First-principles data

Formula; Symmetry; Theory; Result
Mn3(SeO3)4; P-1; r2SCAN+U+rVV10 shifted to the HSE06 gap; "refractive index at 589 nm (at 38° from a) 2.04; refractive index at 589 nm (at 34° from b) 2.14; refractive index at 589 nm (at 32° from c) 2.31"
B8O; P21/m; r2SCAN shifted to the HSE06 gap; "refractive index at 589 nm (at 28° from a) 2.56; refractive index at 589 nm (at 31° from c) 2.57; refractive index at 589 nm (along b) 2.58"
IrAsBr2; P3m1; r2SCAN+rVV10 shifted to the HSE06 gap; "refractive index at 589 nm (across c) 3.01; refractive index at 589 nm (along c) 2.95"
MgCrV(PO4)2(OH)2; P-1; r2SCAN+U shifted to the HSE06 gap; "refractive index at 589 nm (at 50° from a) 1.72; refractive index at 589 nm (at 41° from a) 1.75; refractive index at 589 nm (at 13° from b) 1.80"
CuPH2Se4; P1; r2SCAN shifted to the HSE06 gap; "refractive index at 589 nm (at 37° from b) 2.79; refractive index at 589 nm (at 34° from a) 2.94; refractive index at 589 nm (at 53° from c) 3.10"
ZrV2O6; Cm; r2SCAN+U shifted to the HSE06 gap; "refractive index at 589 nm (at 18° from b) 2.27; refractive index at 589 nm (at 34° from c) 2.28; refractive index at 589 nm (along a) 2.45"
CsNaVCl6; C2; r2SCAN+U+rVV10 shifted to the HSE06 gap; "refractive index at 589 nm (at 30° from c) 1.80; refractive index at 589 nm (at 30° from a) 1.83; refractive index at 589 nm (along b) 1.86"
Ag2BiZnF8; P2/m; r2SCAN shifted to the HSE06 gap; "refractive index at 589 nm (along b) 1.26; refractive index at 589 nm (at 14° from a) 1.69; refractive index at 589 nm (at 21° from c) 1.90"
Na3Nd3ZrSe8; R-3m; r2SCAN+rVV10 shifted to the HSE06 gap; "refractive index at 589 nm (across c) 2.87; refractive index at 589 nm (along c) 2.53"
KNaPb2Cl6; R3; r2SCAN shifted to the HSE06 gap + spin-orbit coupling; "refractive index at 589 nm (across c) 1.99; refractive index at 589 nm (along c) 1.97"
Ca2YPaO6; R3; r2SCAN shifted to the HSE06 gap; "refractive index at 589 nm (across c) 1.92; refractive index at 589 nm (along c) 1.90"
C14H12N4PbS2; Pc; r2SCAN+rVV10 shifted to the HSE06 gap; "refractive index at 589 nm (at 4° from c) 1.76; refractive index at 589 nm (nearly perpendicular to the bc plane) 1.93; refractive index at 589 nm (along b) 2.04"